Simulation summary

At the LDA level, vacancy-compensated Si-doped GaN in the layered hexagonal phase, kept flat, with 6.25% Si and 2.08% vacancies per cation site (zero stress, one Ga44Si3N48 special quasirandom structure (SQS)) (remark: not checked against measurements) shows an a-axis lattice constant of 3.257 angstrom and a unit-cell edge c of 4.666 angstrom.

According to scalar-relativistic CCSD(T), the isolated neutral Cu–Ru diatomic system (lowest state found, referenced to the free atoms) (remark: not checked against measurements) has an interaction energy at a separation of 1.8 Å of 1.254 eV, an interaction energy at a separation of 2 Å of -0.822 eV and an interaction energy at a separation of 2.2 Å of -1.600 eV.

At the RPBE//rev-vdW-DF2 level, CHCHCHCHCO* → CCHCHCHCO* + H* on Co(0001) (remark: not checked against measurements) shows a reaction energy at infinite separation of the adsorbed species of -0.08 eV.

According to LAK ΔSCF on r²SCAN geometries, an O atom (neighbours Ga at 1.80 Å (which has 4 O), Zn at 1.95 Å (4 O), In at 2.08 Å (3 O); 1.72 Å from the defect) at an O vacancy (charge 0; the missing O was bonded to 3 In and 1 Ga; nearest metals In at 2.2 Å, Ga at 2.2 Å, In at 2.4 Å, In at 2.8 Å and In at 3.0 Å) in low-density a-InGaZnO4 (ρ = 5.53 g/cm³) (remark: not checked against measurements; a learned potential made the glass) has an O 1s core-level shift (CLS) from the mean O binding energy in the pristine film of 0.56 eV.

According to optB88-vdW//rev-vdW-DF2, the reaction cyclo[C(C(C)2)CCC(CH3)(O)CHCH]* → cyclo[C(CC)CCC(CH3)(O)CHCH]* + C* on Ru(10-11) (remark: the same calculation in rev-vdW-DF2 missed its lab check) has a forward activation barrier from the adsorbed reactant of 0.71 eV.

At the r²SCAN on r²SCAN+rVV10 geometries level, the adsorbed product of the step Hf-O-H* + SiCl4 → Hf-O-SiCl3* + HCl (earlier: HfCl4 binds at O-H and loses Cl as HCl, then H2O replaces the grafted group's Cl with OH, releasing HCl (three times)) on α-cristobalite SiO2(101) with 4.9 single silanols per nm² (coverage 0.61 per nm²) (remark: the product may have lower forms) shows a vacuum level with the adsorbate relative to that of the adsorbate-free surface of -0.15 eV.

According to r²SCAN + Landauer transport, W at the Σ9 (114)[1-10] symmetric tilt grain boundary in bcc Mo (substituting for Mo, 1.19 solute atoms per nm²) (remark: this method missed its lab check on pure metals' clean boundaries; the solute hardly binds there; the solute's site lies off the boundary plane; may not be converged) has an impurity-induced excess boundary resistance (resistance × area) of 0.002 fΩ m², a resistance-area product of 0.893 fΩ m², a mean electron reflection probability of 52.3 % and a specific Landauer conductance (per unit area) of 0.5858 ×10¹⁵ S/m².

According to r2SCAN, Si on Hf's site next to interstitial H in HfO2 (Pca21) (charge +1, C1 symmetry, atom: the defect's H, with 1 O and 1 Hf as neighbours) has an Einstein frequency along the stiffest axis (all other atoms fixed) of 3350 cm-1, an Einstein-oscillator wavenumber ν̃_E for one atom vibrating along its second-stiffest axis in an otherwise rigid lattice of 1171 cm-1 and a single-atom vibrational frequency in the softest direction with all other atoms frozen of 556 cm-1.

According to HSE06-D3(BJ)//r²SCAN+rVV10, the etch step (*Si)2(*SiH)SiF + HF(g) → (*Si)(*SiH)SiF2 + *SiH (HF breaking the Si-Si back bond; doped with As; As in place of a subsurface Si, two bonds from the site) on Si(100)-(2×1), with one H on each dimer atom (1.18 nm² cell) (remark: r2SCAN+rVV10 missed its lab check on barriers; a lower path may exist; a state is metallic, and so sensitive to the k-mesh; for very heavy doping, and the dopant's effect is uncertain by about 0.1 eV; its electronic state is in doubt) has an energy barrier from the adsorbed reactants to the transition state of 1.77 eV, a transition-state energy relative to the separated reactants of 1.44 eV and a ΔE‡_rev of 1.97 eV.

At the ωB97X-D3(BJ) level, the transition state of the gas-phase reaction MoOF4 + Si(OH)(CH3)(OSiH3)2 → Mo(OSi(CH3)(OSiH3)2)(OH)F4 (singlet path; second reactant: a molecular model of a silanol beside a methyl; surface modeled: a low-k organosilicate) shows a magnitude of the imaginary vibrational frequency of 1367 cm-1 and a Hirshfeld group charge Q of the atoms originating from the first reactant of 0.05 e.

According to optB88-vdW//rev-vdW-DF2, Rh(111) slab with a HCOO adsorbate layer (surface cell area 1.01 nm²) (remark: at best metastable in rev-vdW-DF2; a forced packing, past saturation) has a coverage-dependent average formation energy per adsorbate, θ = 10.9 nm⁻², relative to H2O, CH4 and H2 in the gas phase of 2.06 eV and a coverage-dependent average formation energy per adsorbate, θ = 11.9 nm⁻², relative to H2O, CH4 and H2 in the gas phase of 2.46 eV.

At the r²SCAN-D4//PBE0-D3(BJ) level, the gas-phase reaction SbMe3 + HF → SbMe2F + CH4 (remark: not checked against measurements; the barrier from the reactants' complex may be much higher) shows a single-step enthalpy barrier at 298 K from separated reactants of 104.0 kJ mol⁻¹.

At the HSE06-D3(BJ)//r²SCAN+rVV10 level, the reaction N-H* + MoO2Br2 → N-MoO2Br* + HBr at a full inhibitor layer of acetylacetone (enol) (bound by Hacac + NH2* → C5H7O2* + NH3; 3.4 per nm²) on amorphous Si3N4 film surface with NH2 and NH site densities of 4.3 and 4.3 nm⁻², respectively (1.16 nm² supercell) (remark: not checked against measurements; its edge-sharing tetrahedra may be unusually reactive; one patch of a glass that a learned potential made; other bonds change too; the separated products may be too high; the slab has a lower form) shows a reaction energy from the separated reactants to the separated products of 0.84 eV.

At the rev-vdW-DF2 level, MoBr2* → MoBr* + Br* on the Si-terminated Mo3Si(110) surface shows a d_TS(Mo-Br), breaking bond of 3.88 angstrom, a magnitude of the imaginary frequency at the transition state in the rigid-slab approximation of 37 cm-1, a net charge on the adsorbate at the saddle point (Bader partitioning) of -0.40 e and a change in forward activation energy on including zero-point energy of -0.01 eV.

At the HSE06 + Boltzmann transport with a constant mean free path level, ZrBe5 (P6/mmm) (r2SCAN structure) (remark: not checked against measurements) shows a three-axis average of the transverse orbital MR at a field-mean free path product of 100 T nm of 1.7 %, a three-axis average of the transverse orbital MR at a field-mean free path product of 1000 T nm of 74 %, an orbital Δρ/ρ (B ∥ I, three-axis average, Bℓ = 100 T nm) of 0.43 % and an orbital Δρ/ρ (B ∥ I, three-axis average, Bℓ = 1000 T nm) of 6.0 %.

At the transition-state theory on r²SCAN+rVV10 level, the reaction O-H* + Ru(tmm)(CO)3 → O-Ru(CO)3(tmm·H)* (Ru(tmm)(CO)3 = tricarbonyl(trimethylenemethane)ruthenium) at a full inhibitor layer of trimethoxy(propyl)silane (bound by Si(nPr)(OMe)3 + H* → SiC5H13O2* + CH4O; 1.8 per nm²), less one molecule per cell, on O-terminated TiN(111) with 1 ML O on the sites of the next N layer and H on 1/3 of the O atoms (1.62 nm² periodic slab, gas held at 10 Pa) (remark: not checked against measurements; from a constrained structure, not a true saddle; with estimated vibrations) shows an activation energy for reaction out of the adsorbed state from the Arrhenius equation at 250 °C of 0.39 eV, a log10 of the prefactor of the reaction from the adsorbed state in s⁻¹ at 250 °C of 13.3, a decadic logarithm of the rate coefficient in s⁻¹ for reaction out of the adsorbed state at 250 °C of 9.5, a log10 of the reverse rate constant in s⁻¹ at 250 °C of 10.8 and a log₁₀ of the forward reaction rate per surface site (s⁻¹) at 250 °C, back reaction ignored of 3.0.

At the HSE06 on r²SCAN geometries level, an O atom (bonded to 2 In and 1 Ga at 1.81 to 2.13 Å) in amorphous multicomponent oxide with In, Ga and Zn cations in a mole ratio of 2:1:1 (quenched sample no. 5, free of defects) (remark: such values missed their lab check; a learned potential made the glass) shows a ¹⁷O quadrupolar coupling constant C_Q of 5.18 MHz.

At the CCSD(T)//ωB97X-D3(BJ) level, the gas-phase dissociative electron attachment e⁻ + Ru(C4H6)(CO) → Ru(CO)⁻ + 1,3-C4H6 (ligand: butadiene) (remark: not checked against measurements; some of this molecule's thresholds have a large triples correction; spin-contaminated) shows a minimum energy thermochemically required for the reaction at 0 K of 1.44 eV.

According to PBEsol, Si-substituted ZrO2 (monoclinic, P21/c) with a Si cation fraction of 6.25% (epitaxial constraint: polar phase (001), biaxial strain -2%, orientation of lowest energy for this phase, 1 SQS, Zr30Si2O64) (remark: not checked against measurements; the monoclinic phase is strongly distorted) has a shortest cell edge in the pseudocubic setting of 4.938 angstrom, an intermediate-length cell edge in the pseudocubic setting of 5.184 angstrom and a pseudocubic long-axis length of 5.425 angstrom.

According to r2SCAN, an O atom (bonded to 2 In and 2 Zn at 1.93 to 2.16 Å) in amorphous indium-zinc oxide (1:3 In:Zn) (quenched sample no. 2, free of defects) (remark: such values missed their lab check; a learned potential made the glass) has a ¹⁷O quadrupolar coupling constant C_Q of -1.58 MHz and an asymmetry η_Q of the quadrupole coupling tensor of 0.77.

According to r2SCAN, the Al_Cu-N_i pair in Cu (Fm-3m) (1.85 Å pair in a 108-site cell, 4 host atoms common to both first shells, N–Cu coordination number 5) has a change in relaxation volume upon pair formation of -0.6 Å3, a max. displacement of a matrix atom of 0.15 angstrom, a Bader charge on Al of 1.95 e, a closest Al-Cu contact of 2.46 angstrom, an off-centre shift of aluminum relative to its lattice site of 0.16 angstrom and a Bader charge on N of -1.55 e.